First-principles data

formula & space group & system & functional & remark & result \\
\hline
titanium nitride TiN & Fm$\bar{3}$m & self-supporting film (orientation (100), thickness 1.48 nm), 7 ML, T = 300 K, I ∥ [011] & RPBE on rescaled r2SCAN geometries & not checked against measurements & ballistic conductance per width 23.5 G₀/nm; ballistic conductance per cross-sectional area 1.22 ×10¹⁵ S/m²; ratio to the bulk's ballistic conductance per area 0.989; ratio to the bulk's conductivity (at the same constant relaxation time) 0.910 \\
Al-terminated RuAl(100) with one Ru atom 4.3 Å below the surface replaced by P & - & - & RPBE on rescaled rev-vdW-DF2 geometries & the same calculation in rev-vdW-DF2 missed its lab check on pure metals & substitution energy (P taken from gaseous PH3 minus 3/2 H2, Ru returned to solid Ru) 1.20 eV \\
bare, unpassivated NiSi(010) (space group No. 62, Pnma setting, b shortest) & - & N atom (bonded to 2 H and C) of intact adsorbed aniline, 0.89 nm⁻² coverage & r2SCAN+rVV10 & the thin slab distorts; the surface is metastable, as it has a lower form & shortest bond length N-H 1.01 Å; longest bond length N-H 1.02 Å; bond length N-C 1.33 Å; height above the adsorbate-free surface's top heavy atom 2.5 Å \\
wurtzite GaN & - & F interstitial & DFT (r2SCAN) & - & Bader charge of the F atom (defect charge +1) -0.53 e; Bader charge of the F atom (defect charge -1) -0.85 e \\
Si dangling bond with two N and one O back bonds near the Si(001)/Si$_{2}$N$_{2}$O interface & - & 3.5 Å into the amorphous Si2N2O from interface 1, total charge 0, reaction: Si• + H2O → Si-OH + H & HSE06 + transition-state theory with a kT/h prefactor & one path at one site in one model; the released atom ends up bonded, not free; not checked against measurements & log10 of the zero-point-corrected forward rate per second (at 125 °C) 0.3; log10 of the zero-point-corrected forward rate per second (at 400 °C) 5.7; log10 of the zero-point-corrected reverse rate per second (at 125 °C) -2.9; log10 of the zero-point-corrected reverse rate per second (at 400 °C) 3.8 \\
HF-assisted hydrolysis of the Si–O bond in Si(OSiH$_{3}$)$_{2}$(CH$_{3}$)-OSiH$_{3}$ (a low-k organosilicate cluster model) in aqueous solution & - & 3 additional explicit water molecules, 1 M etchant, direct pathway without adduct formation & ωB97M-V/SMD//B3LYP-D4 & this method missed its lab check; the change with temperature is unreliable & Gibbs energy barrier at 80 °C (largest rise from the reactants or any minimum reached first) 117.4 kJ/mol; log10 of the Eyring rate per bond in s⁻¹ (80 °C, 1 mol/L of etchant) -4.5 \\
monoclinic O$_{2}$Zr & - & Si on the Zr site, q = 0 & DFT (r2SCAN) & such values missed their lab check & initial-state O 1s binding-energy shift from the perfect crystal (one atom 1.6 Å from the defect's centre) 0.49 eV; initial-state O 1s binding-energy shift from the perfect crystal (mean over 2 atoms 1.7 Å from the defect's centre, the lower in value of 2 sorts there) 0.43 eV; initial-state O 1s binding-energy shift from the perfect crystal (one atom 1.7 Å from the defect's centre, the higher in value of 2 sorts there) 0.57 eV; initial-state O 1s binding-energy shift from the perfect crystal (one atom 2.8 Å from the defect's centre) -0.44 eV; initial-state O 1s binding-energy shift from the perfect crystal (mean over 2 atoms 3.0 Å from the defect's centre) -0.60 eV; initial-state O 1s binding-energy shift from the perfect crystal (one atom 3.2 Å from the defect's centre) 0.05 eV \\
amorphous SiO2 with 4.1 Si-CH3 per nm² & - & C atom (in C2H4O2; bonded to 2 O and C, and to C of the surface) of reacted acetic acid (turned into C3H7O2 (with CH3 from the slab, on Si)), coverage 0.69 per nm² & r2SCAN on r2SCAN+rVV10 geometries & one small patch, and a learned potential made the glass; other products may be lower & Bader charge of C (ground state) 1.03 e; Bader charge of C (with the core hole, counting its charge) -0.06 e; adsorbate's gain of Bader electrons with the core hole (which overstates the charge transfer) 0.65 \\
adsorbed SiCl$_{4}$ on an isolated S-deficient MoS$_{2}$ monolayer, one out of every 16 upper-face S atoms being absent & - & non-dissociative adsorption, θ = 0.72 nm⁻² & ωB97M-V//r2SCAN+rVV10 & not checked against measurements & adsorption energy (negative if bound) -0.54 eV \\
amorphous In-Ga-Zn-O (In:Ga:Zn = 2:1:1) & - & O atom (bonded to 3 In and 1 Zn; 3.07 Å from the defect) at an O vacancy (charge +2; the missing O was bonded to 3 In and 1 Zn; nearest metals In at 2.1 Å, In at 2.4 Å, Zn at 2.5 Å, In at 2.8 Å and Zn at 3.1 Å) & HSE06 on r2SCAN geometries & such values missed their lab check; a learned potential made the glass; includes a lasting rearrangement of the glass; the sign means little, as η is near 1 & quadrupole coupling C_Q of ¹⁷O -1.47 MHz \\
*HCO → *CH + *O on NbSi$_{2}$(10$\bar{1}$2) (Si-terminated) & - & - & r2SCAN+rVV10//rev-vdW-DF2 & the same calculation in rev-vdW-DF2 missed its lab check & activation barrier from the adsorbed reactant 0.34 eV \\
Mg-doped m-HfO$_{2}$ (P21/c), 3.12 cat% Mg, with 1.56% compensating O vacancies & - & ε$_{xx}$ = ε$_{yy}$ = +3% referred to the polar phase's (111) plane, this phase's own lowest-energy orientation, one SQS realization, Hf$_{31}$MgO$_{63}$ & DFT (PBEsol) & not checked against measurements & computed band gap (counting any defect levels) 3.85 eV \\
gas-phase reaction GeCl3(NCO) → GeCl3 + NCO & - & - & a collision-limit estimate on PBE0-D3(BJ) & not checked against measurements & log10 of an upper bound on the high-pressure rate constant in s⁻¹ (200 °C) -22.5; log10 of an upper bound on the high-pressure rate constant in s⁻¹ (300 °C) -15.3; log10 of an upper bound on the high-pressure rate constant in s⁻¹ (400 °C) -10.3 \\
tetragonal (P42/nmc) HfO2 with Ti on 6.25% of the cation sites & - & clamped to the polar phase's (111) plane at +1% biaxial strain, in its own lowest orientation, one quasi-random Hf30Ti2O64 cell & r2SCAN+rVV10 & the tetragonal cell is distorted, and is tetragonal only on average & density 10.184 g/cm³; effective polar phonon frequency 179 cm-1 \\
polar orthorhombic (Pca21) HfO$_{2}$ & - & (111) film, equibiaxial strain +2% (tensile positive) & r2SCAN+rVV10 & - & mean Bader charge of Hf 2.74 e; mean Bader charge of O -1.37 e \\
six-coordinate site of α-AlF$_{3}$(01$\bar{1}$2) & - & ligand transfer F* + CCl4 → Cl* + CFCl3, which hands Cl to a top Al atom (originally bonded to 6 F), 1.92 nm² supercell & HSE06-D3(BJ)//r2SCAN+rVV10 & r2SCAN+rVV10 missed its lab check on barriers; a higher saddle may lie on the way; the barrier may be largely the molecule's release from another site; the saddle may be that of another motion & activation barrier (from the adsorbed state) 0.86 eV; transition-state energy (relative to the separated reactants) 0.30 eV; reverse barrier (from an intermediate) 0.75 eV; overall barrier (largest rise from any state to a later one, desorption included) 0.86 eV \\